{"formula": "alpha-cristobalite SiO₂ (101) surface carrying 4.9 × 10¹⁴ single silanols/cm²", "case": "band of the rock of CH3 bonded to N (the 2nd highest in wavenumber of 3 such; 2 modes per cell) at the reacting site after the step O-Mo(NMe2)3* → O-MoH(NMe2)2* + MeN=CH2 (earlier: Mo(NMe2)4 binds at O-H and loses NMe2 as HNMe2), simulation cell of 1.6 nm²", "xc": "r2SCAN+rVV10", "remark": "such values missed their lab check in r2SCAN+rVV10; the product may have lower forms", "harmonic wavenumber (intensity-weighted mean) [cm-1]": 1130, "harmonic wavenumber with D in place of H [cm-1]": 913}